Simulation summary

At the transition-state theory on r2SCAN+rVV10 level, an isolated Co adatom on Ru(0001) covered with 0.25 ML of O (remark: not checked against measurements; functionals disagree on its spin; the slab's magnetism may be an artefact; the added element's arrangement is assumed; only a scale, as the barrier is under 3 kT) shows a per-path rate constant for hopping in the lowest-barrier direction at 400 °C of 2e+11 s⁻¹.

According to transition-state theory on PBEsol, an individual nickel atom adsorbed on the (111) surface of rhodium under an equibiaxial compressive strain of 1.5% (remark: not checked against measurements; functionals disagree on its spin) has a per-path rate constant for hopping in the lowest-barrier direction at 25 °C of 6.6e+09 s⁻¹, a per-path rate constant for hopping in the lowest-barrier direction at 100 °C of 2.1e+10 s⁻¹ and a per-path rate constant for hopping in the lowest-barrier direction at 250 °C of 8.3e+10 s⁻¹.

According to transition-state theory on PBEsol with r2SCAN+rVV10's prefactor, a single Co adatom on Ta(110) with Pb in a quarter of its top layer (remark: not checked against measurements; the adatom is metastable, as it's lower once it enters or rearranges the surface; functionals disagree on its spin; the added element's arrangement is assumed) has a per-path rate constant for hopping in the lowest-barrier direction at 25 °C of 2.8e-13 s⁻¹, a per-path rate constant for hopping in the lowest-barrier direction at 100 °C of 3.2e-08 s⁻¹, a per-path rate constant for hopping in the lowest-barrier direction at 250 °C of 0.018 s⁻¹ and a per-path rate constant for hopping in the lowest-barrier direction at 400 °C of 29 s⁻¹.

At the transition-state theory on r2SCAN+rVV10 with rev-vdW-DF2's prefactor level, an individual Au atom on an uncovered RuAl(110) substrate (remark: this method missed its lab check on barriers; the program warned about an electronic state; the slab's magnetism may be an artefact) shows a per-path rate constant for hopping in the lowest-barrier direction at 25 °C of 1.6e+07 s⁻¹, a per-path rate constant for hopping in the lowest-barrier direction at 100 °C of 1.5e+08 s⁻¹, a per-path rate constant for hopping in the lowest-barrier direction at 250 °C of 1.9e+09 s⁻¹ and a per-path rate constant for hopping in the lowest-barrier direction at 400 °C of 7.9e+09 s⁻¹.

According to transition-state theory on r2SCAN+rVV10, an individual Bi atom on an uncovered GaN(10$\bar{1}$0) substrate (remark: this method missed its lab check on barriers; the search for paths was incomplete; a saddle lies slightly off the traced path; assumes that the spin changes freely along the path) has a per-path rate constant for hopping in the lowest-barrier direction at 25 °C of 0.043 s⁻¹, a per-path rate constant for hopping in the lowest-barrier direction at 100 °C of 23 s⁻¹, a per-path rate constant for hopping in the lowest-barrier direction at 250 °C of 31000 s⁻¹ and a per-path rate constant for hopping in the lowest-barrier direction at 400 °C of 1.7e+06 s⁻¹.

At the transition-state theory on rev-vdW-DF2 with r2SCAN+rVV10's prefactor level, a single Ge adatom on NH-covered TiN(111) (θ_NH = 1 ML, occupying the next N layer's sites) (remark: the same calculation in r2SCAN+rVV10 missed its lab check on barriers; an idealized termination) shows a per-path rate constant for hopping in the lowest-barrier direction at 25 °C of 2400 s⁻¹, a per-path rate constant for hopping in the lowest-barrier direction at 100 °C of 180000 s⁻¹, a per-path rate constant for hopping in the lowest-barrier direction at 250 °C of 2.4e+07 s⁻¹ and a per-path rate constant for hopping in the lowest-barrier direction at 400 °C of 3.6e+08 s⁻¹.

At the transition-state theory on RPBE with r2SCAN+rVV10's prefactor level, an isolated In adatom on Pt(100) (remark: the same calculation in r2SCAN+rVV10 missed its lab check on barriers) shows a per-path rate constant for hopping in the lowest-barrier direction at 25 °C of 30000 s⁻¹, a per-path rate constant for hopping in the lowest-barrier direction at 100 °C of 1.3e+06 s⁻¹, a per-path rate constant for hopping in the lowest-barrier direction at 250 °C of 9.6e+07 s⁻¹ and a per-path rate constant for hopping in the lowest-barrier direction at 400 °C of 1.1e+09 s⁻¹.

At the transition-state theory on RPBE with r2SCAN+rVV10's prefactor level, an individual aluminum atom adsorbed on the (110) surface of tungsten under an equibiaxial compressive strain of 3% (remark: not checked against measurements) shows a per-path rate constant for hopping in the lowest-barrier direction at 25 °C of 23000 s⁻¹, a per-path rate constant for hopping in the lowest-barrier direction at 100 °C of 1.1e+06 s⁻¹, a per-path rate constant for hopping in the lowest-barrier direction at 250 °C of 9.4e+07 s⁻¹ and a per-path rate constant for hopping in the lowest-barrier direction at 400 °C of 1.1e+09 s⁻¹.

According to transition-state theory on r2SCAN+rVV10 with RPBE's prefactor, Pt/Co(0001) (single adatom, 3% biaxial tensile strain) (remark: not checked against measurements; only a scale, as the barrier is under 3 kT) has a per-path rate constant for hopping in the lowest-barrier direction at 100 °C of 8.9e+10 s⁻¹, a per-path rate constant for hopping in the lowest-barrier direction at 250 °C of 2.1e+11 s⁻¹ and a per-path rate constant for hopping in the lowest-barrier direction at 400 °C of 3.3e+11 s⁻¹.

According to transition-state theory on RPBE with r2SCAN+rVV10's prefactor, a single Mo adatom on two layers of pseudomorphic Cu on Ir(111) (remark: not checked against measurements; the adatom is metastable, as it's lower once it enters or rearranges the surface; functionals disagree on its spin; the added element's arrangement is assumed; only a scale, as the barrier is under 3 kT) has a per-path rate constant for hopping in the lowest-barrier direction at 25 °C of 3e+12 s⁻¹.

According to transition-state theory on r2SCAN+rVV10 with PBEsol's prefactor, an isolated Ta adatom on Zr(0001) (remark: this method missed its lab check on barriers; the slab's magnetism may be an artefact; only a scale, as the barrier is under 3 kT) has a per-path rate constant for hopping in the lowest-barrier direction at 250 °C of 8.9e+10 s⁻¹ and a per-path rate constant for hopping in the lowest-barrier direction at 400 °C of 1.6e+11 s⁻¹.

According to transition-state theory on RPBE with PBEsol's prefactor, an isolated Na adatom on Pd(100) (remark: the same calculation in r2SCAN+rVV10 missed its lab check on barriers; the slab's magnetism may be an artefact) has a per-path rate constant for hopping in the lowest-barrier direction at 25 °C of 7.4e+09 s⁻¹, a per-path rate constant for hopping in the lowest-barrier direction at 100 °C of 2.3e+10 s⁻¹ and a per-path rate constant for hopping in the lowest-barrier direction at 250 °C of 8.6e+10 s⁻¹.

At the transition-state theory on r2SCAN+rVV10 level, a single Ti adatom on monolayer h-BN under 3% of biaxial tension (remark: this method missed its lab check on barriers) shows a per-path rate constant for hopping in the lowest-barrier direction at 25 °C of 2.9e+08 s⁻¹, a per-path rate constant for hopping in the lowest-barrier direction at 100 °C of 2.1e+09 s⁻¹, a per-path rate constant for hopping in the lowest-barrier direction at 250 °C of 2e+10 s⁻¹ and a per-path rate constant for hopping in the lowest-barrier direction at 400 °C of 6.8e+10 s⁻¹.

According to transition-state theory on RPBE with r2SCAN+rVV10's prefactor, W/Au(111) (single adatom, 1.5% biaxial tensile strain) (remark: not checked against measurements; the adatom is metastable, as it's lower once it enters or rearranges the surface) has a per-path rate constant for hopping in the lowest-barrier direction at 25 °C of 4.3e+10 s⁻¹ and a per-path rate constant for hopping in the lowest-barrier direction at 100 °C of 9.6e+10 s⁻¹.

According to transition-state theory on rev-vdW-DF2 with r2SCAN+rVV10's prefactor, an individual Zn atom on an uncovered InAs(110) substrate (remark: the same calculation in r2SCAN+rVV10 missed its lab check on barriers) has a per-path rate constant for hopping in the lowest-barrier direction at 25 °C of 2.4e+06 s⁻¹, a per-path rate constant for hopping in the lowest-barrier direction at 100 °C of 4.1e+07 s⁻¹, a per-path rate constant for hopping in the lowest-barrier direction at 250 °C of 1.1e+09 s⁻¹ and a per-path rate constant for hopping in the lowest-barrier direction at 400 °C of 6.4e+09 s⁻¹.